Computed values

InGaZnO<sub>4</sub> (IGZO) (space group P2/m), V<sub>O</sub>–N<sub>O</sub>, Ga and Zn ordered in rows, charge +1, on the O site with 2 Ga at 1.88 to 2.15 Å and 2 Zn at 1.97 Å, atom: O with 2 Ga at 1.91 to 1.98 Å and 2 Zn at 2.06 to 2.12 Å, 2.5 Å from the defect / HSE06 ΔSCF on r²SCAN geometries (remark: such values missed their lab check) / core-level O 1s binding-energy shift (relative to the same site in the perfect crystal): 0.75 eV / core-level O 1s binding-energy shift (relative to the mean over O's sites in the perfect crystal): 1.02 eV